DFT results

compound; case; theory; remark; result
gas-phase reaction WFCl5 → WCl5 + F; -; ωB97M-V//PBE0-D3(BJ); spin-orbit coupling is treated only roughly; "bond dissociation energy at 298 K (as an enthalpy) 345.8 kJ mol⁻¹; reaction free energy at 298 K and 1 bar 302 kJ mol⁻¹; reaction free energy at 500 K and 1 bar 273 kJ mol⁻¹; reaction free energy at 700 K and 1 bar 244 kJ mol⁻¹"
gas-phase reaction ScCl2(NHtBu) → ScCl2 + NHtBu; -; PBE0-D3(BJ); not checked against measurements; "bond dissociation energy at 298 K (as an enthalpy) 391.1 kJ mol⁻¹; ΔrS(298 K, 1 bar) 182 J/(mol K)"
gas-phase reaction HfI → Hf + I; -; PBE0-D3(BJ); "not checked against measurements; spin-orbit coupling is treated only roughly"; "bond dissociation energy at 298 K (as an enthalpy) 305.2 kJ mol⁻¹; ΔrS(298 K, 1 bar) 91 J/(mol K)"
gas-phase reaction In(Me-amd)3 → In(Me-amd)2 + Me-amd; Me-amd: N,N'-dimethylacetamidinato; ωB97M(2)//PBE0-D3(BJ); not checked against measurements; bond dissociation energy at 298 K (as an enthalpy) 332.9 kJ mol⁻¹
gas-phase reaction AlH2Br → AlH2 + Br; -; r2SCAN-D4//PBE0-D3(BJ); not checked against measurements; bond dissociation energy at 298 K (as an enthalpy) 426.7 kJ mol⁻¹
the gas-phase reaction Hf(SiCl3)(NMe2)3 → Hf(NMe2)3 + SiCl3; -; CCSD(T)//PBE0-D3(BJ); not checked against measurements; bond dissociation energy at 298 K (as an enthalpy) 344.8 kJ mol⁻¹
the gas-phase reaction Ti(OMe)4(py) → Ti(OMe)4 + pyridine; py: pyridine; CCSD(T)//PBE0-D3(BJ); not checked against measurements; bond dissociation energy at 298 K (as an enthalpy) 60.8 kJ mol⁻¹
gas-phase reaction Sn(CF3)4 → Sn(CF3)3 + CF3; -; CCSD(T)//PBE0-D3(BJ); -; bond dissociation energy at 298 K (as an enthalpy) 257.5 kJ mol⁻¹
gas-phase reaction SiH3(tBu) → SiH3 + tBu; -; CCSD(T)//PBE0-D3(BJ); -; bond dissociation energy at 298 K (as an enthalpy) 331.5 kJ mol⁻¹
gas-phase reaction GaBr3 → GaBr2 + Br; -; ωB97M-V//PBE0-D3(BJ); not checked against measurements; "bond dissociation energy at 298 K (as an enthalpy) 327.6 kJ mol⁻¹; reaction free energy at 298 K and 1 bar 285 kJ mol⁻¹; reaction free energy at 500 K and 1 bar 255 kJ mol⁻¹; reaction free energy at 700 K and 1 bar 225 kJ mol⁻¹"
gas-phase reaction MoMe5 → MoMe4 + Me; -; ωB97M-V//PBE0-D3(BJ); -; "bond dissociation energy at 298 K (as an enthalpy) 125.9 kJ mol⁻¹; reaction free energy at 298 K and 1 bar 80 kJ mol⁻¹; reaction free energy at 500 K and 1 bar 49 kJ mol⁻¹; reaction free energy at 700 K and 1 bar 17 kJ mol⁻¹"
gas-phase reaction ZnCl2(NH3) → ZnCl2 + NH3; -; CCSD(T)//PBE0-D3(BJ); not checked against measurements; bond dissociation energy at 298 K (as an enthalpy) 86.6 kJ mol⁻¹